First-principles data

* Ag2Pt5Mg [I4/mmm], (100) facet, 9.8 Å thick film: WC calculated band gap 0.00 eV
* VNb2Hf2C5 [R-3m], neutral vacant Hf site (Va_Hf), relative to the pure elements, supercell of 40 atoms: r2SCAN+SOC (remark: doubtful: it includes the strain energy of another functional's geometry) defect formation enthalpy ΔH_f 7.76 eV
* L10 CoNi [P4/mmm], (110) surface, 8.6 Å film: TM calculated band gap 0.00 eV
* Al3InN3P [Pm], As replacing P (As_P), 1-in-4 replacement: AM05 (remark: doubtful: the k-points may have missed a band edge, or a crossing of bands) calculated energy gap between occupied and unoccupied states 0.101 eV
* Tl3Na2Br5, (100) surface slab, ca. 13 Å thick, in the ordered crystal's own setting, outermost Tl sites occupied by In: DFT-LDA calculated band gap 2.42 eV
* Cu2ScYO4 [P-3m1], Ni replacing Cu (Ni_Cu), 1-in-8 replacement: DFT (PBEsol) unit cell dimension a 3.370 Å, c 11.24 Å, average distance from the dopant site to its 2 nearest neighbors 1.774 Å, relative change in mean atomic volume -0.040 %
* Sc4As3Te [P63/mmc], Pb replacing As (Pb_As) (site 1 of 2), 1-in-18 replacement: r2SCAN+rVV10 substitution energy 2.75 eV
* Ti2CeO6 [P-31m], (11-20) facet, 10.1 Å thick film: HSE12 calculated band gap 4.33 eV [lab value: bulk Ti2CeO6 (C2/m): band gap = 2.7 eV]
* Zn2Au4YMg, (11-20) surface slab, approx. thickness 9 Å, Ag instead of the outermost Au: HISS calculated band gap 0.00 eV
* Pd4Pt3Hf [Immm], (100) facet, 9.8 Å thick film: r2SCAN+SOC (remark: doubtful: it includes the strain energy of another functional's geometry) γ_surf 2.03 J/m^2
* PdAu2Cu2Zn2 [C2/m], (001) surface, 12.5 Å film: PET-OMAD-S (machine-learned potential) γ_surf 1.54 J/m^2
* AlGa8Pd6 [R-3], (0001) facet, 10.3 Å thick film: r2SCAN meta-GGA (remark: doubtful) average DOS within approximately ±0.2 eV of the Fermi level 0.395 states/eV per atom
* SrBa2Ge6 [Immm]: DFT (PBEsol) volume 29.2 Å³/atom
* HgAg2GeSeTe3 [Cm], (010) facet, 4.4 Å thick film: HSE06 hybrid DFT calculated band gap 2.31 eV
* PoBiBr [P3m1], atomically thin sheet, 2L: r2SCAN+D3(BJ) cleavage energy E_cl 0.42 J/m^2
* MgHgS2 [Pna21]: PET-OMat-S (machine-learned potential) incompressibility 53 GPa
* Sn3FeCa [I4mm], (100) facet, 9.4 Å thick film: r2SCAN meta-GGA (remark: doubtful: it includes the strain energy of another functional's geometry) γ_surf 0.60 J/m^2
* Ni3TiSi8 [C2/m], As replacing Si (As_Si) (site 2 of 4), 1-in-24 replacement: r2SCAN+SOC (remark: doubtful: it includes the strain energy of another functional's geometry) substitution energy 0.89 eV
* CuPtZr4 [P4/mmm]: MS-B86bl average DOS within approximately ±0.2 eV of the Fermi level 0.632 states/eV per atom
* IrRb3O4 [I4/mmm]: HISS calculated energy gap between occupied and unoccupied states 2.343 eV, highest spin moment of any atom 0.841 μ_B
* Zr2Hf3C3N2 [Cm], H replacing C (H_C) (site 1 of 3), 1-in-9 replacement: SCAN+rVV10 (remark: doubtful: it includes the strain energy of another functional's geometry) substitution energy 1.69 eV
* CuRuY [C2/m], Ti replacing Y (Ti_Y), 1-in-12 replacement: HSE06 hybrid DFT average DOS within approximately ±0.4 eV of the Fermi level 0.460 states/eV per atom
* rock-salt ScSe [Fm-3m], (110) surface, 3.8 Å film: DFT-LDA average DOS within approximately ±0.2 eV of the Fermi level 1.080 states/eV per atom
* NiPt2Si4 [R-3m], (11-20) facet, 9.4 Å thick film: mBEEF work function 5.17 eV